Calculated properties

rhombohedral CaC$_2$As$_2$ [R3m] / DFT (r2SCAN) / computed VBM–CBM gap 0.00 eV